We ran SCAN on PbSnSSe (P2_1/m) (remark: doubtful: it includes the strain energy of another functional's geometry) and found that its E − E(P2/m ordering) is -9.800 meV/atom.
When LaNbO4 (P-4m2) (on the lattice of LuNbO4) is calculated with revTPSS (remark: doubtful), the harmonic mean of the directional hole effective masses is 1.020 m_0.
When TaSbO5 (I4mm) is calculated with PBE0@PBE, the calculated band gap is 4.55 eV.
We ran optB86b-vdW on HfZr2TiSe8 (R3m) (at 4 GPa) (remark: doubtful: the average over energy may be far from the value at the Fermi level itself, and can even change the other way) and found that its N(E) within ~0.4 eV of EF is 0.406 states/eV per atom.
We ran PBE on Hf5CN4 (R-3m) and found that its atomic volume is 11.8 Å^3/atom.
When LiMg14Ti (Amm2) is calculated with revPBE (remark: doubtful: it includes the strain energy of another functional's geometry), the E_form is 0.05 eV/atom.
When GeS (R3m) is calculated with PET-OMat-S (machine-learned potential) (remark: without LO-TO splitting), the highest Γ-point phonon frequency is 220 cm⁻¹.
We ran PBEsol on InGaN2 (Cm) and found that its electron band mass is 0.06 m_0.